r²SCAN+rVV10 run on Ta13W6Pb (Cmcm) finished: net spin moment = 0.00 μB/atom
r²SCAN+U run on α-manganese(III) oxide (Pbca, No. 61) finished: density = 4.94 g/cc, signed distance to the hull of all other phases (positive above) = -12 meV/atom [measured: density = 4.89 g/cm³ (α, 298 K)]
r2SCAN run on SrAs (Immm, No. 71) finished: bulk modulus K = 39 GPa
PBEsol run on Ta9Sn3N4 (P-31m) finished: density = 13.58 g/cc, signed distance to the hull of all other phases (positive above) = 89 meV/atom, N(E_F) = 0.33 per eV per atom